First-principles data

According to rMS-RPBEl, Mg7In2Ga2 (C2/m, #12) has a theoretical band gap Eg of 0.0 eV.
At the HSE06 level, the (001) facet of Zr2Ti4MoN7 (C2/m, #12) (13.5 Å film) shows a theoretical band gap Eg of 0.0 eV.
At the PBEsol+DMFT level, NbVAs2Te2 (C2/c, #15) shows a theoretical band gap Eg of 0.0 eV.
According to HSE06@PBE, KNa3OBr2 (Immm, #71) has a theoretical band gap Eg of 2.9 eV.